Al on Si's site near Si on Co's site in CoSi2 (Fm-3m) was studied in DFT (r2SCAN) (remark: not checked against measurements), where its formation energy referenced to Al substituting for Co equals -0.54 eV.
Ti replacing Zr (Ti_Zr) in monoclinic ZrO2 (#14) (total spin moment of 0 μB in the 0 charge state and 1 μB in the -1 charge state) was studied in DFT (r2SCAN) (remark: the host also self-traps holes; such barriers missed their lab check, and real ones can be far lower), where its classical hole capture barrier at charge -1 from the configuration coordinate diagram equals 2.11 eV.